DFT results

When the NiAs-type NiBi (11$\bar{2}$0) surface (10.3-Å-thick slab) is calculated with PBEsol, the E$_{vac}$ − E$_{F}$ is 4.3 eV.
When the L12 Ni$_{3}$Fe (111) surface (6.1-Å-thick slab) is calculated with WC (remark: doubtful: it includes the strain energy of another functional's geometry), the specific surface energy is 2.3 J/m².
When a neutral vacancy on the vanadium sublattice in Rb$_{4}$VS$_{4}$ (space group P$\bar{4}$3m, #215) (36-atom simulation cell) is calculated with r2SCAN, the DOS within ~0.4 eV of E$_{F}$ is 0.195 states/eV per atom, the spin polarization around the Fermi energy is -60.96 %, the net spin magnetization integrated over the cell is 0.994 μB and the maximum local spin moment is 0.134 μB.
When the hcp Ti (0001) surface (13.8-Å-thick slab) is calculated with PW91, the DOS within ~0.2 eV of E$_{F}$ is 1.438 states/eV per atom.
We ran LDA on ordered Si$_{0.25}$Ge$_{0.75}$O$_{2}$ (space group P3m1, #156) and found that its theoretical energy gap is 3.0 eV.
When the (100) surface of TaVO4 (space group Cmmm) (13.1 Å film) is calculated with vdW-DF, the E$_{vac}$ − E$_{F}$ is 4.3 eV.
When ordered Si$_{0.5}$Ge$_{0.5}$ (space group Iba2, #45) is calculated with PBE, the DOS within ~0.4 eV of E$_{F}$ is 0.149 states/eV per atom.
We ran PET-OMat-S (machine-learned potential) on the LuF$_{3}$ (11$\bar{2}$0) surface (space group P$\bar{3}$m1, #164) (7.7-Å-thick slab) and found that its specific surface energy is 0.4 J/m².
We ran PBE+D4 on the Li$_{4}$NH (001) surface (space group I4$_{1}$/a, #88) (4.9-Å-thick slab) and found that its VBM depth below vacuum is 2.5 eV.
We ran PBEsol on the neutral O self-interstitial in MgZn$_{2}$O$_{3}$ (space group P3m1, #156) (36-atom simulation cell, with respect to the elemental phases) and found that its formation energy is 1.3 eV.
We ran LDA on a Sb-on-Ge substitution in Li$_{2}$SrGeS$_{4}$ (space group I$\bar{4}$2m, #121) (doped at 1 in 4, biaxially strained by +0.8% in the (001) plane) and found that its substitutional energy is 2.0 eV.
We ran PBEsol on N substituting for O (site 2 of 3) in HfTi3O8 (space group C222) (1 in 24) and found that its substitutional energy is 5.1 eV.
We ran SCAN on the (001) surface of B33 ZrNi (space group Cmcm) (10.2 Å film) (remark: doubtful: it includes the strain energy of another functional's geometry) and found that its specific surface energy is 2.1 J/m².
When TaNbCN (space group P$\bar{6}$, #174) is calculated with PET-OMat-S (machine-learned potential), the bulk modulus K is 279 GPa.
When a neutral vacancy on the Cs sublattice in rock-salt CsF (space group Fm$\bar{3}$m, #225) (32-atom simulation cell) is calculated with PBE, the net spin magnetization integrated over the cell is 1 μB and the maximum local spin moment is 0.081 μB.
We ran PBEsol on a Pd-on-Cu substitution in KY$_{2}$CuS$_{4}$ (space group Cmcm, #63) (1/4 substitution) and found that its theoretical largest energy gap near the Fermi level is 0.737 eV and its theoretical electronic gap between occupied and empty levels is 0.000 eV.